Computed values

compound	case	method	quadrupole coupling constant CQ(²⁷Al) [MHz]	spin-up minus spin-down electron count in the atom's Voronoi cell [electrons]
wurtzite AlN	hafnium-silicon pair (HfAl–SiAl), charge -1, spin 1/2, about Cs symmetry, nucleus: Al with 4 N at 1.88 to 1.90 Å, 5.29 Å from the atom with the most spin, mean of 2 alike	PBEsol on HSE06 geometries	1.67	0.004
corundum (Al2O3)	carbon-carbon pair (CAl–CAl), charge +3, spin 1/2, about C1 symmetry, nucleus: Al with 6 O at 1.83 to 2.00 Å, 1.89 Å from the atom with the most spin	PBEsol on HSE06 geometries	-1.93	-0.005